crystal, symmetry, system, method, remark, result
zircon-type LuVO4, "I41/amd, no. 141", -, DFT-r2SCAN, doubtful, hole effective mass (harmonic mean over directions) 6.673 m0
TaW, Pm-3m, "(110) surface, 4.6 Å film", DFT (LDA), -, work function Φ 4.86 eV
VTiGe2, "Immm, no. 71", -, PET-MAD-S 1.6 (machine-learned potential), -, mean atomic volume 15.2 Å³/atom
BaSr3, "Fm-3m, no. 225", -, PET-OMAD-S (machine-learned potential), -, E_f 0.00 eV/atom
Nb2VN3, P-6m2, "Ta substituting for Nb (site 1 of 2), 25% Ta", DFT-r2SCAN, -, "near-Fermi-level density of states (DOS, window half-width ≈ 0.4 eV) 0.161 states/eV per atom"
Ca2MgCdN2I2, "Cmm2, no. 35", "Mg_Cd (q = 0), 32-site supercell, all Δμ = 0 relative to the elemental phases", PET-MAD-S 1.6 (machine-learned potential), -, ΔEf -1.31 eV
PtNiGe2(010) surface, "Pmc21, no. 26", thickness t = 6.1 Å, DFT-PBE, -, work function Φ 4.73 eV
Bi2Te2S, "R3m, no. 160", "sheet, 1-layer", PBE+D3(BJ), -, electron effective mass m* 0.11 m0
Ti2NbN3, "I4/mmm, no. 139", -, DFT-PBEsol, -, unit cell dimension a 3.024 angstrom; c 12.78 angstrom
TiSiC2(11-20) surface, "P3m1, no. 156", thickness t = 8.1 Å, DFT-PBEsol, -, conduction band minimum below the vacuum level 3.40 eV
Ti2InN, P63/mmc, "neutral Ti vacancy, 32-atom cell", DFT (LDA), -, average outward relaxation of the first-neighbor shell around the defect 0.075 angstrom; greatest distance moved by any host atom 0.085 angstrom
Sn4S5TeSe2, "Cm, no. 8", "Se_S (q = 0) (site 3 of 4), supercell of 24 atoms", DFT-PBEsol, -, "near-Fermi-level density of states (DOS, window half-width ≈ 0.4 eV) 0.193 states/eV per atom"